According to harmonic transition-state theory on RPBE//rev-vdW-DF2, the decomposition of *HCOOH to *HCO and *OH on CH2CHCH2-modified Ir(211) (CH2CHCH2 coverage 1.8 nm⁻²) (periodic surface cell of 1.09 square nanometres) has a log10 k_fwd (s⁻¹) at 200 °C of 6.4, a log10 k_fwd (s⁻¹) at 300 °C of 7.5, a log10 k_fwd (s⁻¹) at 400 °C of 8.2 and a log10(k_rev/s⁻¹) at 300 °C, per site at unit coverages of 0.5. At the r²SCAN+rVV10 level, the etch step (*Ge)2(*GeF)GeF + H2O(g) + H2O(g) → (*Ge)2(*GeF)Ge(OH) + HF(g) + H2O(g) (H2O replacing F, with a second H2O as the proton's relay) on Ge(100)-(2×1), with one F on each dimer atom (1.28 nm² cell) (remark: this method missed its lab check on barriers) shows an activation energy from the adsorbed state of 0.31 eV, a barrier height relative to the separated reactants of -1.24 eV, an E(TS) − E(adsorbed products) of 0.12 eV and an overall activation energy (maximum energy rise from any state to any later state, desorption included) of 1.71 eV.